DFT results

Q: What does SevenNet-0 (machine-learned potential) give for ScIn3AlN5 (R3m) (remark: without LO-TO splitting)?
A: The highest phonon wavenumber at q = 0 (without LO–TO splitting) is 683 cm-1.

Q: What does SCAN give for Nb3CrAl2C2 (P3m1)?
A: The N(E) within ~0.2 eV of E_F is 0.386 states/eV per atom.